Calculated properties

CaCdBr4 (#12), on the lattice of CaCdCl4
functional: PBE+D3(BJ)
G_VRH: 15.44 GPa
aggregate Young's modulus Y (VRH): 41.81 GPa

TiSiC2 (#186)
functional: PET-OMAD-S (machine-learned potential)
G_VRH: 77.42 GPa
aggregate Young's modulus Y (VRH): 203.3 GPa
C11: 320.0 GPa
C12: 104.3 GPa
C13: 122.7 GPa
C33: 292.1 GPa

Sn5Se4Te (C2/m)
functional: PET-OMat-S (machine-learned potential)
G_VRH: 20.92 GPa
aggregate Young's modulus Y (VRH): 53.98 GPa

Mg2BiSb3O12 (#35)
functional: r2SCAN
G_VRH: 96.34 GPa
aggregate Young's modulus Y (VRH): 244.0 GPa
Voigt-Reuss-Hill Poisson ratio ν_VRH: 0.267
isotropic aggregate V_P: 6.827 km s⁻¹
polycrystalline shear wave velocity: 3.852 km s⁻¹